Calculated properties

DD-PBE0 on HSE06 geometries run on 4H-silicon carbide, complex of a Ga-for-Si substitution and interstitial O, 4H polytype, charge 0, spin 1/2, on the quasi-cubic site of Si, about Cs symmetry, nucleus: Si with 4 C at 1.81 to 1.88 Å, 1.81 Å from the atom with the most spin, mean of 2 alike (remark: the isotropic part lacks core polarization) finished: A_iso(²⁹Si) = 29.6 MHz, axial component b of the ²⁹Si hyperfine tensor (A∥ = a + 2b) = 0.75 MHz
r2SCAN on HSE06 geometries run on diamond cubic Si in Fd-3m, Pt on Si's site next to Te on Si's site, charge +1, spin 1/2, about Cs symmetry, nucleus: Si with 4 Si at 2.35 to 2.37 Å, 3.88 Å from the atom with the most spin, mean of 2 alike (remark: the isotropic part lacks core polarization) finished: A_iso(²⁹Si) = -35.8 MHz, axial component b of the ²⁹Si hyperfine tensor (A∥ = a + 2b) = -4.90 MHz